Simulation summary

## CsCl-type LiPd (Pm-3m), r2SCAN structure
PBEsol + Boltzmann transport with a constant mean free path results
remark: the same calculation in r2SCAN missed its lab check
low-field ordinary Hall constant at 295 K (positive if hole-like): 0.025 ×10⁻¹⁰ m³/C

## Li2AuGa (F-43m)
RPBE + Boltzmann transport with electron-phonon scattering results
remark: the same calculation in r2SCAN missed its lab check on Hall coefficients for a constant mean free path
low-field ordinary Hall constant at 295 K (positive if hole-like): 1.17 ×10⁻¹⁰ m³/C
Hall mobility limited by electron-phonon scattering at T = 295 K: 11 cm2/V·s